Relaxed structures from a DFT study of an ordered monolayer of the carboxylic acid C13H23F3O2 (R-COOH → RCOO* + H*, R = 12,12,12-trifluorododecyl, H* on a surface anion) on bare anatase TiO2(101)

They can include metastable forms, forms that only their symmetry keeps from distorting, and reference structures, such as a clean host or a free molecule. Many lattices were held, and may come from another functional. Learned potentials proposed many of the starting structures, and made any amorphous part.

A slab (26 C, 6 F, 46 H, 52 O and 24 Ti atoms), relaxed in rev-vdW-DF2 with the first 18 atoms held:
154
Lattice="-5.6626 -5.1237 0 5.6626 -5.1237 0 0 0 48" pbc="T T F"
O -0.002 -8.722 1
O -1.889 -3.598 1
O 1.886 -3.598 1
O -1.889 -6.62 1.66
O 1.886 -6.62 1.66
O -0.002 -1.496 1.66
Ti -0.001 -7.128 1.879
Ti -1.889 -2.004 1.879
Ti 1.886 -2.004 1.879
Ti -0.002 -9.903 2.408
O -3.777 -5.164 2.402
O -0.002 -5.164 2.402
O 3.773 -5.164 2.402
Ti -1.89 -4.779 2.408
Ti 1.885 -4.779 2.408
O -0.001 -8.077 3.378
O -1.889 -2.953 3.378
O 1.886 -2.953 3.378
O -1.889 -5.209 4.483
O 1.888 -5.212 4.481
O -0.005 -0.089 4.483
Ti 0 -8.591 5.323
Ti -1.89 -3.475 5.324
Ti 1.883 -3.462 5.32
O -1.89 -8.177 5.401
O 1.887 -8.171 5.391
O -0.004 -3.047 5.392
O -3.78 -6.681 5.984
O 0 -6.681 5.985
O 3.772 -6.677 5.995
Ti -1.889 -6.316 6.082
Ti 1.887 -6.308 6.067
Ti -0.005 -1.185 6.075
O 0.014 -9.611 6.888
O -1.89 -4.481 6.894
O 1.869 -4.487 6.884
O -1.89 -6.689 8.025
O 1.886 -6.683 8.055
O -0.003 -1.562 8.058
Ti -0.003 -10.003 8.82
Ti -1.888 -4.896 8.824
Ti 1.885 -4.866 8.81
O -0.008 -4.479 8.948
O 3.773 -4.496 8.902
O -3.771 -4.479 8.953
O -0.003 -8.126 9.515
O 1.887 -3.001 9.514
O -1.89 -3.014 9.604
Ti -1.888 -7.77 9.661
Ti 1.886 -7.744 9.66
Ti -0.005 -2.622 9.677
O -1.884 -5.97 10.386
O 1.908 -5.884 10.433
O -0.027 -0.774 10.437
O -1.891 -8.166 11.6
O 1.772 -8.048 11.606
O 0.114 -2.944 11.62
Ti -1.878 -6.321 12.335
Ti 1.907 -6.181 12.337
Ti -0.024 -1.082 12.362
O -3.779 -5.888 12.49
O 0.003 -5.884 12.503
O 3.769 -5.878 12.518
O -1.884 -4.331 12.68
Ti -3.727 -4.026 13.133
O 0.022 -9.543 13.236
Ti -0.067 -4.011 13.184
O 1.855 -4.416 13.258
Ti 3.772 -3.899 13.368
O -1.883 -7.305 13.932
O 1.9 -7.347 13.978
O -0.053 -2.221 13.985
H 2.549 -7.23 14.716
H -0.684 -1.926 14.752
O -3.044 -4.524 14.969
O -0.778 -4.61 15.051
O 3.733 -4.552 15.287
C -1.941 -4.884 15.51
O -1.746 -1.617 15.783
C 3.459 -5.577 16.006
H 1.819 -1.649 16.284
H -1.378 -6.541 16.701
H 1.227 -7.085 16.799
C -2.059 -5.676 16.792
H 1.769 -4.631 16.904
C -3.494 -6.109 17.097
H -4.153 -5.223 17.069
C 2.517 -5.395 17.179
C 1.863 -6.705 17.622
H -1.651 -5.039 17.602
H 2.649 -7.464 17.779
H 0.203 -2.758 17.893
H 3.117 -4.962 18.005
H -0.292 -8.228 18.43
C -3.658 -6.81 18.444
H 2.655 -2.582 18.489
C 0.552 -2.096 18.71
H -0.091 -1.194 18.658
H 0.259 -5.788 18.766
C 1.027 -6.576 18.892
C 0.349 -7.893 19.271
H -3.313 -6.14 19.258
H 1.12 -8.678 19.397
H -1.477 -3.83 19.529
H 1.674 -6.243 19.728
H 3.85 -4.325 20.096
H 0.991 -3.688 20.11
C 0.349 -2.786 20.058
C -1.101 -3.183 20.347
H -1.739 -2.276 20.335
H -1.255 -7.002 20.415
C -0.49 -7.793 20.543
C -1.18 -9.098 20.936
H 0.704 -2.116 20.868
H 5.245 -4.764 21.096
H -3.114 -4.94 21.259
H 0.156 -7.459 21.38
H -0.631 -4.818 21.679
C -1.256 -3.902 21.687
H 2.303 -5.5 21.818
C -2.694 -4.283 22.047
H 2.86 -3.043 22.012
H -3.326 -3.373 22.058
C 3.627 -3.824 22.191
H -0.846 -3.259 22.486
C 2.936 -5.11 22.64
H 3.696 -5.889 22.843
H -1.404 -8.573 23.017
H 1.059 -0.982 23.012
H -2.126 -5.878 23.391
C -2.786 -4.989 23.402
H 0.742 -6.581 23.605
H 1.301 -4.139 23.668
C -4.203 -5.424 23.785
H -4.873 -4.545 23.817
C 2.077 -4.896 23.886
H -2.388 -4.317 24.187
C 1.406 -6.174 24.389
H 2.176 -6.94 24.592
H 2.709 -4.478 24.691
F -0.452 -2.392 24.684
H -3.549 -7.008 25.135
C -4.213 -6.128 25.145
F -0.971 -7.679 25.278
H -0.185 -5.152 25.482
C 0.092 -1.488 25.579
C 0.596 -5.91 25.661
F 4.837 -5.604 25.695
H -3.851 -5.452 25.938
C -0.091 -7.138 26.193
F 0.794 -8.137 26.507
H 1.246 -5.529 26.466
F 0.135 -2.129 26.784
F -0.818 -6.881 27.319

A slab (26 C, 6 F, 46 H, 52 O and 24 Ti atoms), relaxed in rev-vdW-DF2 with the first 18 atoms held:
154
Lattice="-9.4376 5.1237 0 -1.8875 -5.1237 0 0 0 48" pbc="T T F"
O -1.889 -3.598 1
O -7.552 1.525 1
O -3.777 1.525 1
O -7.552 -1.496 1.66
O -3.777 -1.496 1.66
O -9.44 3.627 1.66
Ti -5.664 -2.004 1.879
Ti -1.889 -2.004 1.879
Ti -7.551 3.12 1.879
Ti -1.89 -4.779 2.408
O -9.439 -0.04 2.402
O -5.664 -0.04 2.402
O -1.889 -0.04 2.402
Ti -7.552 0.345 2.408
Ti -3.777 0.345 2.408
O -5.664 -2.953 3.378
O -1.889 -2.953 3.378
O -7.552 2.171 3.378
O -7.551 -0.088 4.468
O -3.773 -0.094 4.485
O -9.441 5.031 4.488
Ti -1.893 -3.48 5.32
Ti -3.77 1.63 5.327
Ti -7.554 1.673 5.325
O -3.775 -3.063 5.404
O -9.442 2.068 5.398
O -5.662 2.069 5.387
O -5.662 -1.559 5.984
O -1.889 -1.561 5.987
Ti -7.54 -1.184 6.023
O -7.552 3.562 5.981
Ti -3.778 -1.197 6.099
Ti -9.448 3.927 6.09
O -1.887 -4.495 6.9
O -7.56 0.631 6.879
O -3.777 0.624 6.897
O -7.554 -1.569 8.006
O -3.761 -1.587 8.053
O -9.446 3.54 8.057
Ti -1.905 -4.904 8.819
Ti -3.765 0.181 8.844
Ti -7.561 0.259 8.81
O -5.663 0.616 8.913
O -1.89 0.613 8.948
O -9.447 0.615 8.953
O -5.665 -3.019 9.512
O -7.55 2.101 9.515
Ti -5.641 2.492 9.534
O -1.891 -3.036 9.592
Ti -3.786 -2.657 9.733
Ti -9.449 2.467 9.7
O -7.553 -0.825 10.4
O -3.788 -0.83 10.442
O -9.469 4.301 10.43
O -5.645 2.107 11.526
O -3.846 -3.044 11.629
O -9.364 2.124 11.639
Ti -7.592 -1.097 12.325
Ti -9.506 4.008 12.344
Ti -3.787 -1.231 12.437
O -5.683 -0.764 12.432
O -9.448 -0.743 12.425
O -1.92 -0.797 12.467
Ti -5.653 1.135 13.011
O -1.904 -4.406 13.109
O -7.528 0.642 13.225
O -3.835 0.661 13.285
Ti -9.478 1.093 13.28
Ti -3.823 -3.984 13.394
O -5.729 2.818 13.935
O -3.82 -2.263 13.985
O -9.494 2.906 13.992
H -10.067 3.143 14.849
H -7.852 -1.797 14.858
O -1.853 0.299 15.139
O -9.47 0.377 15.094
C -2.202 -0.684 15.918
O -1.565 -1.762 15.97
O -8.129 -1.139 16.08
C -8.964 -0.194 16.136
H -4.037 0.31 16.312
H -4.632 -2.126 16.41
C -3.38 -0.417 16.822
H -9.114 3.834 17.238
C -4.168 -1.64 17.287
H -10.092 1.174 17.319
C -9.502 0.257 17.47
H -3.477 -2.383 17.724
H -2.968 0.127 17.697
H -5.894 -0.469 17.865
H -4.768 2.298 17.933
C -8.498 4.257 18.049
H -8.661 0.481 18.151
C -5.235 -1.242 18.308
H -7.854 3.436 18.41
H -2.484 -4.662 18.785
C -6.1 -2.403 18.791
H -1.471 -1.911 18.769
H -4.744 -0.763 19.179
H -3.564 1.909 19.179
C -9.431 4.734 19.16
H -7.716 -1.159 19.504
H -6.671 1.594 19.491
C -0.927 -1.501 19.641
C -7.089 -1.99 19.88
H -10.732 0.01 20.012
H -9.762 2.783 20.04
H -3.407 -2.58 20.3
H -2.538 -0.213 20.302
C -6.105 1.997 20.354
H -6.534 -1.578 20.745
C -1.928 -1.049 20.702
H -5.484 1.157 20.723
H -8.58 0.914 21.047
H -7.684 3.281 21.088
C -2.854 -2.174 21.169
C -7.081 2.426 21.449
H -2.242 -3.014 21.552
H -1.387 -0.634 21.574
H -4.477 -0.917 21.859
C -8.012 1.307 21.915
H -3.437 1.836 21.907
C -3.844 -1.74 22.249
H -7.41 0.457 22.291
H -6.51 2.81 22.318
H -9.602 2.597 22.626
H -10.535 0.278 22.688
C -4.736 -2.876 22.75
C -8.982 1.761 23.003
H -4.104 -3.709 23.109
H -3.287 -1.309 23.103
H -6.338 -1.627 23.502
C -9.887 0.638 23.509
H -5.238 1.09 23.611
H -9.267 -0.22 23.821
C -5.679 -2.437 23.871
H -8.409 2.173 23.853
F -1.119 -0.56 24.309
H -1.985 -3.205 24.393
C -4.644 1.544 24.425
H -5.088 -1.993 24.694
C -10.75 1.095 24.687
H -3.984 0.75 24.817
F -7.198 0.29 25.207
H -6.283 2.791 25.166
C -0.283 -0.001 25.257
H -10.119 1.467 25.512
C -5.58 2.026 25.538
F -8.983 4.085 25.766
C -6.408 0.927 26.144
F -1.093 0.442 26.263
H -5.008 2.488 26.36
F -5.645 -0.054 26.722
F -7.259 1.388 27.106

A slab (13 C, 3 F, 23 H, 34 O and 16 Ti atoms), relaxed in rev-vdW-DF2 with the first 12 atoms held:
89
Lattice="1.8875 5.1237 0 -7.5501 0 0 0 0 48" pbc="T T F"
O -3.777 1.525 1
O -0.002 1.525 1
O -5.664 3.627 1.66
O -1.889 3.627 1.66
Ti -3.776 3.12 1.878
Ti -0.001 3.12 1.878
Ti -3.777 0.345 2.408
Ti -0.002 0.345 2.408
O -3.777 5.083 2.402
O -0.002 5.083 2.402
O -3.776 2.171 3.378
O -0.001 2.171 3.378
O -5.665 5.034 4.49
O -1.89 5.038 4.477
Ti 0.003 1.644 5.335
Ti -3.783 1.667 5.313
O -5.664 2.07 5.404
O -1.889 2.076 5.387
O -3.779 3.569 5.981
O 0.001 3.568 5.995
Ti -5.667 3.945 6.092
Ti -1.885 3.93 6.055
O -3.766 0.64 6.882
O -0.006 0.634 6.9
O -1.906 3.553 8.023
O -5.652 3.56 8.069
Ti -3.791 0.26 8.783
Ti 0.014 0.212 8.869
O -5.661 0.64 8.932
O -1.888 0.617 8.941
O 0.002 2.123 9.521
O -3.779 2.1 9.563
Ti -1.879 2.472 9.61
Ti -5.664 2.507 9.706
O -1.905 4.311 10.379
O -5.618 4.323 10.469
O -5.747 2.115 11.625
O -1.842 2.156 11.58
Ti -1.904 4.033 12.245
Ti -5.646 3.932 12.496
O 0.014 4.424 12.452
O -3.751 4.233 12.612
O -3.794 0.809 12.743
Ti -1.961 1.101 13.151
O 0.008 0.649 13.321
Ti -5.684 1.161 13.281
O -5.829 2.848 13.998
O -1.584 2.927 13.962
H -0.647 3.006 14.253
O -2.621 0.594 15.021
O -4.891 0.522 15.064
C -3.743 0.215 15.525
H -3.29 3.145 15.943
H -0.829 3.931 16.707
C -1.788 4.47 16.755
C -2.972 3.509 16.934
H -5.651 2.68 16.965
H -4.601 4.93 17.12
H -2.6 2.625 17.484
H -3.594 0.03 17.624
C -4.171 4.084 17.686
C -5.245 3.024 17.936
H -0.315 2.075 18.154
H -4.773 2.134 18.401
H 0.688 4.39 18.388
H -3.83 4.497 18.658
C 1.169 3.502 18.839
C 0.119 2.423 19.113
H -2.458 1.416 19.407
H -6.938 1.535 19.551
H -1.509 3.767 19.597
H -5.959 3.853 19.8
C -1.002 2.889 20.043
C -2.042 1.811 20.355
H -4.606 0.797 20.661
H -3.691 3.163 20.713
H -1.55 0.955 20.851
H -0.565 3.253 20.994
C -3.182 2.329 21.23
C -4.209 1.252 21.586
F -6.898 0.101 21.755
H -5.91 2.595 21.832
H -3.716 0.442 22.152
H -2.764 2.756 22.162
C -5.367 1.827 22.406
C -6.377 0.795 22.827
H -4.999 2.31 23.326
F 0.104 1.351 23.475
F -3.963 4.974 23.669

A slab (13 C, 3 F, 23 H, 34 O and 16 Ti atoms), relaxed in rev-vdW-DF2 with the first 12 atoms held:
89
Lattice="1.8875 5.1237 0 -7.5501 0 0 0 0 48" pbc="T T F"
O -3.777 1.525 1
O -0.002 1.525 1
O -5.664 3.627 1.66
O -1.889 3.627 1.66
Ti -3.776 3.12 1.878
Ti -0.001 3.12 1.878
Ti -3.777 0.345 2.408
Ti -0.002 0.345 2.408
O -3.777 5.083 2.402
O -0.002 5.083 2.402
O -3.776 2.171 3.378
O -0.001 2.171 3.378
O -5.662 5.038 4.481
O -1.893 5.035 4.487
Ti -3.778 1.657 5.323
Ti -0.004 1.653 5.324
O -5.664 2.075 5.395
O -1.892 2.074 5.396
O -3.775 3.567 6.001
O -0.005 3.57 5.978
Ti -5.667 3.936 6.076
Ti -1.888 3.938 6.08
O -3.773 0.635 6.891
O -0.009 0.642 6.891
O -5.69 3.555 8.026
O -1.862 3.568 8.074
Ti -0.008 0.238 8.828
Ti -3.773 0.255 8.819
O -5.668 0.626 8.926
O -1.89 0.659 8.948
O -3.772 2.139 9.492
O -0.009 2.1 9.61
Ti -5.668 2.491 9.643
Ti -1.893 2.508 9.693
O -5.692 4.3 10.387
O -1.87 4.364 10.455
O -5.539 2.125 11.568
O -2.013 2.195 11.665
Ti -5.624 3.965 12.341
Ti -1.923 4.071 12.365
O -3.769 4.373 12.495
O -0.005 4.391 12.509
O 0.01 0.811 12.754
Ti -1.799 1.087 13.202
Ti -5.681 1.226 13.249
O -3.778 0.68 13.349
O -5.701 2.928 13.905
O -1.871 2.913 14.025
H -1.428 3.179 14.851
O -6.403 0.523 15.075
O -1.129 0.542 15.077
C 0.015 0.173 15.545
H -4.429 2.879 15.873
C -4.515 3.397 16.842
H 0.91 3.879 16.764
C -5.669 4.401 16.761
H -3.794 0.695 16.991
H -3.561 3.93 17.002
H -5.672 5.061 17.652
H -5.77 1.951 17.837
C -3.748 1.223 17.964
H -2.717 1.621 18.045
C -4.752 2.376 17.954
H -1.243 3.608 18.193
H -4.746 2.88 18.941
H -3.167 5 19.038
C -4.011 0.242 19.107
C -1.176 4.169 19.148
H -0.13 4.529 19.214
H -0.573 1.452 19.451
H -3.949 0.782 20.071
H -2.504 2.858 20.244
C -1.463 3.226 20.315
C -0.508 2.035 20.392
H 0.537 2.398 20.448
H -5.507 4.472 20.75
H -1.417 3.796 21.264
H -1.826 0.728 21.507
C -0.791 1.114 21.579
C -5.471 5.071 21.679
H -6.329 0.334 21.767
F -4.657 2.27 21.955
H -0.757 1.703 22.516
H 0.775 3.7 22.77
C -5.784 4.172 22.877
C -4.784 3.064 23.073
F -3.529 3.531 23.355
H -5.796 4.756 23.812
F -5.137 2.228 24.099

A slab (13 C, 3 F, 23 H, 34 O and 16 Ti atoms), relaxed in rev-vdW-DF2 with the first 12 atoms held:
89
Lattice="1.8875 5.1237 0 -7.5501 0 0 0 0 48" pbc="T T F"
O -3.777 1.525 1
O -0.002 1.525 1
O -5.664 3.627 1.66
O -1.889 3.627 1.66
Ti -3.776 3.12 1.878
Ti -0.001 3.12 1.878
Ti -3.777 0.345 2.408
Ti -0.002 0.345 2.408
O -3.777 5.083 2.402
O -0.002 5.083 2.402
O -3.776 2.171 3.378
O -0.001 2.171 3.378
O -5.667 5.032 4.484
O -1.888 5.036 4.471
Ti -0.001 1.636 5.329
Ti -3.783 1.67 5.329
O -5.668 2.066 5.396
O -1.889 2.068 5.392
O -3.778 3.564 5.973
O -0.003 3.567 5.986
Ti -1.884 3.943 6.027
Ti -5.671 3.932 6.089
O -3.789 0.628 6.885
O 0 0.621 6.896
O -5.651 3.529 8.046
O -1.903 3.544 8.011
Ti -3.796 0.241 8.825
Ti -0.002 0.171 8.845
O -1.895 0.604 8.912
O -5.672 0.587 8.958
O -3.782 2.083 9.544
O -0.003 2.095 9.495
Ti -1.877 2.481 9.539
Ti -5.684 2.461 9.711
O -5.702 4.271 10.442
O -1.891 4.274 10.412
O -1.823 2.068 11.517
O -5.708 2.037 11.617
Ti -1.962 3.985 12.346
Ti -5.689 3.846 12.442
O -3.804 4.276 12.43
O -0.023 4.289 12.482
Ti -1.872 1.089 12.993
O -3.766 0.633 13.132
O -0.044 0.616 13.272
Ti -5.701 1.093 13.359
O -2.008 2.742 13.953
O -5.687 2.802 13.98
H -2.609 3.015 14.831
O -5.564 0.199 15.076
O -3.432 3.271 15.93
C -4.02 4.384 15.899
H 0.196 1.589 16.103
H 1.481 4.263 16.32
C -5.177 4.693 16.819
C 0.299 1.068 17.071
H -1.047 3.451 17.241
H -1.835 1.074 17.459
H -6.329 1.471 17.53
H -5.045 4.122 17.753
C -0.902 1.415 17.948
C -0.99 2.92 18.212
H -4.281 0.231 18.33
H -3.111 2.964 18.602
H -0.052 3.26 18.694
H -0.842 0.872 18.912
C -2.182 3.329 19.077
C -2.272 4.84 19.305
H -5.472 2.172 19.563
H -3.202 0.085 19.718
H -4.376 4.895 19.826
H -2.118 2.813 20.054
C -5.298 0.12 20.244
C -5.38 1.623 20.521
H 0.887 4.069 20.837
H 0.051 1.671 20.952
H -4.434 1.963 20.979
H -3.296 4.708 21.207
C -6.553 1.985 21.431
C 0.922 3.475 21.769
F -2.264 0.976 21.967
H -1.237 3.558 22.069
H -5.713 3.783 22.306
H -6.479 1.404 22.37
C -0.311 3.794 22.62
C -2.291 0.111 23.04
H -0.321 3.19 23.542
F -3.451 0.379 23.715
F -1.26 0.491 23.859
